the gas-phase dissociative ionization e⁻ + ScI2(OH) → ScI(OH)⁺ + I + 2 e⁻
functional: ωB97M-V//ωB97X-D3(BJ)
remark: not checked against measurements
minimum energy thermochemically required for the reaction at 0 K: 10.17 eV

gas-phase dissociative ionization e⁻ + AcOMe → CH3CO⁺ + OCH3 + 2 e⁻, parent molecule: methyl acetate
functional: r2SCAN-D4//ωB97X-D3(BJ)
minimum energy thermochemically required for the reaction at 0 K: 11.08 eV

gas-phase dissociative electron attachment e⁻ + TiCl2(NEt2) → TiCl2 + NEt2⁻
functional: r2SCAN-D4//ωB97X-D3(BJ)
remark: not checked against measurements
minimum energy thermochemically required for the reaction at 0 K: 2.85 eV

the gas-phase dissociative electron attachment e⁻ + Si(NH2)(NMe2) → Si(NMe2) + NH2⁻
functional: ωB97M-V//ωB97X-D3(BJ)
remark: not checked against measurements
minimum energy thermochemically required for the reaction at 0 K: 3.61 eV

gas-phase ion-pair formation e⁻ + BiPh2 → BiPh⁺ + Ph⁻ + e⁻
functional: ωB97M-V//ωB97X-D3(BJ)
remark: not checked against measurements
minimum energy thermochemically required for the reaction at 0 K: 8.41 eV

gas-phase dissociative ionization e⁻ + GaBr3(PMe3) → GaBr2(PMe3)⁺ + Br + 2 e⁻
functional: ωB97M-V//ωB97X-D3(BJ)
remark: not checked against measurements
minimum energy thermochemically required for the reaction at 0 K: 9.72 eV

the gas-phase ion-pair formation e⁻ + InCl2(PH3) → InCl2⁻ + PH3⁺ + e⁻
functional: PBE0-D3(BJ)//ωB97X-D3(BJ)
remark: not checked against measurements
minimum energy thermochemically required for the reaction at 0 K: 6.99 eV

fragmentation of a free AgCl molecule into atomic silver and the Cl⁻ anion upon electron capture
functional: B2GP-PLYP-D3(BJ)//ωB97X-D3(BJ)
remark: not checked against measurements
minimum energy thermochemically required for the reaction at 0 K: -0.43 eV

I-atom loss on electron ionization of gaseous FeI2(CO) (products: FeI(CO)⁺ + I + 2 e⁻)
functional: CCSD(T)//ωB97X-D3(BJ)
remark: not checked against measurements; includes a large, rough spin-orbit shift
minimum energy thermochemically required for the reaction at 0 K: 10.29 eV

gas-phase CO⁺ formation via e⁻ + Ir(C2H4)(CO) → Ir(C2H4) + CO⁺ + 2e⁻
functional: ωB97M-V//ωB97X-D3(BJ)
remark: not checked against measurements
minimum energy thermochemically required for the reaction at 0 K: 16.47 eV

gas-phase dissociative electron attachment e⁻ + Bi(OtBu)3 → Bi(OtBu)2 + OtBu⁻
functional: PBE0-D3(BJ)//ωB97X-D3(BJ)
remark: not checked against measurements
minimum energy thermochemically required for the reaction at 0 K: 1.04 eV

gas-phase dissociative electron attachment e⁻ + ZrCl(NMe2)2 → Zr(NMe2)2⁻ + Cl
functional: B2GP-PLYP-D3(BJ)//ωB97X-D3(BJ)
remark: not checked against measurements; spin-contaminated
minimum energy thermochemically required for the reaction at 0 K: 5.22 eV

the gas-phase ion-pair formation e⁻ + Sn(NMe2)4 → Sn(NMe2)3⁺ + NMe2⁻ + e⁻
functional: r2SCAN-D4//ωB97X-D3(BJ)
remark: not checked against measurements
minimum energy thermochemically required for the reaction at 0 K: 7.99 eV

dissociative ionization of gaseous MoFCl2 into MoCl2 + F⁺ + 2 e⁻ by electron impact
functional: r2SCAN-D4//ωB97X-D3(BJ)
remark: not checked against measurements
minimum energy thermochemically required for the reaction at 0 K: 22.82 eV

gas-phase NH2⁺ formation via e⁻ + AlH2(NH2) → AlH2 + NH2⁺ + 2e⁻
functional: ωB97M-V//ωB97X-D3(BJ)
remark: not checked against measurements
minimum energy thermochemically required for the reaction at 0 K: 15.83 eV

Br-atom loss on electron ionization of gaseous CBrI3 (products: CI3⁺ + Br + 2 e⁻)
functional: PBE0-D3(BJ)//ωB97X-D3(BJ)
minimum energy thermochemically required for the reaction at 0 K: 9.57 eV